Computed values

## polar orthorhombic (Pca21) Hf0.5Zr0.5O2 with Ba on 6.25% of the cation sites and W on 6.25% of the cation sites, zero external stress, random alloy modelled by one Hf14Zr14Ba2W2O64 SQS
r2SCAN+rVV10 results
remark: not checked against measurements; uncertain, as one strain is very soft
Hill bulk modulus: 154 GPa
Hill shear modulus: 82 GPa

## holmium-doped HfO2, monoclinic P21/c polymorph, 12.5% cation-site substitution, 3.12% of O sites vacant as compensation, zero external stress, random alloy modelled by one Hf28Ho4O62 SQS
r2SCAN+rVV10 results
remark: not checked against measurements
Hill bulk modulus: 192 GPa
Hill shear modulus: 93 GPa

## polar Pca2₁ Hf0.25Zr0.75O2 containing Gd on 6.25% of cation sites together with compensating O-site vacancies on 1.56% of O sites, zero external stress, random alloy modelled by one Zr23Hf7Gd2O63 SQS
DFT-PBEsol results
remark: not checked against measurements
Hill bulk modulus: 203 GPa
Hill shear modulus: 96 GPa

## polar orthorhombic (space group No. 29) HfO2 with Sr on 3.12% of cation sites, compensating V_O on 1.56% and uncompensated V_O on 1.56% of O sites, zero external stress, random alloy modelled by one Hf31SrO62 SQS
DFT-PBEsol results
remark: not checked against measurements
Hill bulk modulus: 206 GPa
Hill shear modulus: 103 GPa

## polar Pca2₁ Hf0.75Zr0.25O2 containing Ca on 3.12% of cation sites together with compensating O-site vacancies on 1.56% of O sites, zero external stress, random alloy modelled by one Hf23Zr8CaO63 SQS
DFT (r2SCAN) results
remark: not checked against measurements
Hill bulk modulus: 212 GPa
Hill shear modulus: 108 GPa

## HfO2, tetragonal, S.G. P42/nmc, cation sites 6.25% Sr and 6.25% W, zero external stress, random alloy modelled by one Hf28Sr2W2O64 SQS
r2SCAN+rVV10 results
remark: not checked against measurements; the tetragonal cell is distorted, and is tetragonal only on average
Hill bulk modulus: 216 GPa
Hill shear modulus: 76 GPa

## polar Pca2₁ ZrO2 containing Eu on 12.5% of cation sites together with compensating O-site vacancies on 3.12% of O sites, zero external stress, random alloy modelled by one Zr28Eu4O62 SQS
DFT (r2SCAN) results
remark: not checked against measurements; a more distorted form of the stress-free polar phase is lower
Hill bulk modulus: 198 GPa
Hill shear modulus: 86 GPa

## carbon-doped polar orthorhombic HfO2 (space group Pca2_1), C on 1.56% of anion sites, compensating V_O on 1.56% of O sites, supercell of Hf32CO62, σ_ij = 0 for all components
DFT (r2SCAN) results
remark: not checked against measurements
Hill bulk modulus: 222 GPa
Hill shear modulus: 110 GPa

## polar orthorhombic (Pca21) ZrO2 with Ca on 6.25% of the cation sites and Ta on 12.5% of the cation sites, zero external stress, random alloy modelled by one Zr26Ta4Ca2O64 SQS
DFT-PBEsol results
remark: not checked against measurements
Hill bulk modulus: 199 GPa
Hill shear modulus: 95 GPa